Calculated properties

Ag2CuNiO4 (P2/m) was studied in HSE06, where its calculated band gap equals 0.00 eV. Within HSE06, C4H8Cl3MoO2 (P-1) is found to have a calculated band gap of 2.87 eV. CrNa3N3 (Cmc21) was studied in HSE06, where its calculated band gap equals 1.37 eV. Within HSE06, TaCr2Ba3O9 (Ama2) is found to have a calculated band gap of 1.01 eV. DyBr3 (C2/m) was studied in HSE06 (remark: 4f levels left out), where its calculated band gap equals 4.83 eV. Be2K4Cs2O5 (C2/m) was studied in HSE06, where its calculated band gap equals 4.15 eV. Within HSE06, PaTbSr2O6 (P21/c) (remark: 4f levels left out) is found to have a calculated band gap of 5.43 eV. WZnO4 (P2/c) was studied in GW (G₀W₀@r²SCAN), where its calculated band gap equals 4.58 eV.